Computed values

compound & system & functional & remark & gallium-71 quadrupolar coupling C_Q [MHz] \\
\hline
a-InGaZnO (In:Ga:Zn = 2:1:1) & Ga atom (bonded to 4 O; 2.33 Å from the defect) at an O vacancy holding two H (charge +2; as one H on metal and a hydroxyl; the missing O was bonded to 1 In, 1 Ga and 2 Zn; nearest metals In at 1.8 Å, Zn at 2.0 Å, Zn at 2.2 Å, Ga at 2.4 Å and Zn at 3.6 Å) & LAK on r2SCAN geometries & such values missed their lab check; a learned potential made the glass & 20.5 \\
glassy InGaZnO$_{4}$ & Ga atom (bonded to 4 O; 3.59 Å from the defect) at an O vacancy holding one H (charge +1; as H on metal; the missing O was bonded to 1 In and 3 Zn; nearest metals Zn at 1.9 Å, Zn at 2.0 Å, In at 2.0 Å, Zn at 2.8 Å and Zn at 3.3 Å) & HSE06 on r2SCAN geometries & such values missed their lab check; a learned potential made the glass; includes a lasting rearrangement of the glass & 16.9 \\
a-InGaZnO (In:Ga:Zn = 4:1:1) & Ga atom (bonded to 4 O; 3.91 Å from the defect) at interstitial H (charge -1; as a hydroxyl; nearest metals In at 2.4 Å, In at 2.4 Å, In at 2.5 Å, In at 2.9 Å and Ga at 3.0 Å) & HSE06 on r2SCAN geometries & such values missed their lab check; a learned potential made the glass; metals trap two of the electrons, and in HSE06 such forms are almost never as stable as charge +1; includes a lasting rearrangement of the glass & 18.1 \\
amorphous Ga-Zn oxide (Ga:Zn = 5:1) & Ga atom (bonded to 4 O at 1.82 to 1.90 Å), defect-free, quenched sample 2 & LAK on r2SCAN geometries & such values missed their lab check; a learned potential made the glass & -23.1 \\